DFT results

Nb1 W7 (R-3m), neutral Nb-on-W antisite (site 2 of 3), Nb-rich case, periodic cell with 32 atoms by PBEsol -> formation energy -0.28 eV
Hf4 N4 Nb1 (I4/m), neutral Nb-on-Hf antisite, supercell size: 36 atoms by r2SCAN-L -> density of states within about 0.4 eV of the Fermi level 0.325 states/eV per atom